DFT results

PBEsol run on Al3InAs2Sb2 (Fmm2) finished: reciprocal of the direction-averaged inverse hole effective mass = 0.133 m_0, E_mix (ref. In2AsSb and Al2AsSb, both P-4m2) = 2.544 meV atom⁻¹
PBE run on cubic germanium monotelluride, (100)-oriented surface, 12.0 Å film (remark: doubtful: the cells may differ in a second way, such as a distortion that only some of them made, so their differences needn't come from the stated change) finished: conduction band minimum below the vacuum level = 3.59 eV [measured: GeTe (R3m): electron affinity 4.2 eV (2e+20 carriers per cm³, from Al-Al2O3-GeTe junction, tunnelling)]